Simulation summary

F/Si(111), coverage 3.9 F nm⁻², adsorbed on the clean 2×2 adatom/rest-atom reconstruction, removal of one surface atom as SiF(g), cell area 1.53 nm² | RPBE//r2SCAN+rVV10 (remark: not checked against measurements; an upper bound) | removal energy (at the easiest site found, with any ligands taken from the surface): 4.00 eV
HCl-covered Ge(100), 6.3 molecules/nm² adsorbed on the clean p(2×2) buckled-dimer reconstruction, removal of one surface atom as GeCl2(g), cell area 1.28 nm² | HSE06//r2SCAN+rVV10 (remark: not checked against measurements; a rebuilt layer, which a real surface needn't reach; an upper bound) | removal energy (at the easiest site found, with any ligands taken from the surface): 1.44 eV